DFT results

Task: estimate the HSE06 ΔSCF on r2SCAN+rVV10 geometries result for a surface O atom (bonded to H and 3 Hf; 1.6 Å below the adsorbate-free surface's top heavy atom) beside the adsorbed product of the step O-H* + Ta(NMe2)5 → O-Ta(NMe2)4* + HNMe2 on HfO₂ (amorphous, 6.7 surface OH per nm²) (coverage 0.84 per nm²) (remark: its lab check passed, but had no case like this; one small patch, and a learned potential made the glass; the product may have lower forms).
Answer: core-level O 1s binding energy (from the vacuum level of the adsorbate-free surface, calibrated to one measured line) 536.96 eV and core-level O 1s binding-energy shift (relative to the substrate's own line) 2.61 eV

Task: estimate the PBEsol ΔSCF on r2SCAN+rVV10 geometries result for an O atom (bonded to H and C; donating an H bond to O) of intact adsorbed hexafluoroacetylacetone (enol) on amorphous Al₂O₃ with 7.2 F atoms/nm² (coverage 0.90 per nm²) (remark: its lab check passed, but had no case like this; one small patch, and a learned potential made the glass; the surface is metastable, as it has a lower form).
Answer: core-level O 1s binding energy (from the vacuum level of the adsorbate-free surface, calibrated to one measured line) 540.44 eV and core-level O 1s binding-energy shift (relative to the substrate's own line) 2.70 eV

Q: What does PBEsol ΔSCF on r2SCAN+rVV10 geometries give for a surface O atom (bonded to H and Si, and to Mn of the adsorbate; level with the adsorbate-free surface's top heavy atom) beside the adsorbed product of the step O-Mn(EtCp)* + H2S → O-Mn(SH)* + EtCpH (earlier: Mn(EtCp)2 binds at O-H and loses EtCp as EtCpH) on α-cristobalite SiO₂(101) with 4.9 Q³ silanols/nm² (coverage 0.61 per nm²) (remark: its lab check passed, but had no case like this; the product may have lower forms)?
A: The core-level O 1s binding energy (from the vacuum level of the adsorbate-free surface, calibrated to one measured line) is 538.98 eV and the core-level O 1s binding-energy shift (relative to the substrate's own line) is 1.04 eV.

Task: estimate the HSE06 ΔSCF on r2SCAN+rVV10 geometries result for an O atom (in CH3O; bonded to C, and to 2 Zr of the surface) of reacted SiMe3(OMe) (split into C3H9Si (on O) and CH3O (on Zr)) on clean (1̄11) face of ZrO₂ in the monoclinic phase (coverage 0.75 per nm²) (remark: its lab check passed, but had no case like this; other products may be lower).
Answer: core-level O 1s binding energy (from the vacuum level of the adsorbate-free surface, calibrated to one measured line) 535.96 eV and core-level O 1s binding-energy shift (relative to the substrate's own line) 0.78 eV

Q: What does RPBE ΔSCF on r2SCAN+rVV10 geometries give for a surface O atom (bonded to 3 Mo, and to Ti of the adsorbate; 0.1 Å above the adsorbate-free surface's top heavy atom; one of 2 alike) beside reacted Ti(OiPr)4 (split into C9H21O3Ti (on Mo and O) and C3H7O (on Mo)) on Mo(110)-(2×1)-O (θ = 1/2, 3-fold hollow sites) (coverage 0.55 per nm²) (remark: its lab check passed, but had no case like this; other products may be lower)?
A: The core-level O 1s binding energy (from the Fermi level, calibrated to one measured line) is 530.59 eV.

Q: What does HSE06 ΔSCF on r2SCAN+rVV10 geometries give for an O atom (bonded to Ru, and to La of the surface; one of 3 alike) of intact adsorbed RuO4 on bare hexagonal La2O3(0001) (coverage 0.83 per nm²) (remark: its lab check passed, but had no case like this; a little less sure, as it converged slowly)?
A: The core-level O 1s binding energy (from the vacuum level of the adsorbate-free surface, calibrated to one measured line) is 535.45 eV.

Q: What does PBEsol ΔSCF on r2SCAN+rVV10 geometries give for a surface O atom (bonded to Ga and In, and to Sn of the adsorbate; 0.4 Å below the adsorbate-free surface's top heavy atom) beside the adsorbed product of the step O-H* + O-Sn(NMe2)3* → (O)2Sn(NMe2)2* + HNMe2 (earlier: Sn(NMe2)4 binds at O-H and loses NMe2 as HNMe2) on InGaZnO₄ (amorphous, 6.9 surface OH per nm²) (coverage 0.86 per nm²) (remark: its lab check passed, but had no case like this; one small patch, and a learned potential made the glass; the surface is metastable, as it has a lower form; the product may have lower forms)?
A: The core-level O 1s binding energy (from the vacuum level of the adsorbate-free surface, calibrated to one measured line) is 535.17 eV and the core-level O 1s binding-energy shift (relative to the substrate's own line) is 0.52 eV.

Task: estimate the r2SCAN ΔSCF on r2SCAN+rVV10 geometries result for a surface O atom (bonded to H and 3 Zn; 0.1 Å above the adsorbate-free surface's top heavy atom) beside intact adsorbed iPrOH on hydroxylated wurtzite ZnO(0001), with 5.6 bridging OH per nm² (coverage 0.92 per nm²) (remark: the slab has an unscreened polarization field; the slab's own field lowers the top's lines by roughly 0.2 eV against the substrate's; at best metastable, as a reacted form is lower; a bond of the surface opens).
Answer: core-level O 1s binding energy (from the vacuum level of the adsorbate-free surface, calibrated to one measured line) 534.45 eV, core-level O 1s binding-energy shift (relative to the substrate's own line) 1.18 eV and initial-state part of the O 1s shift (relative to the substrate's own line) 0.14 eV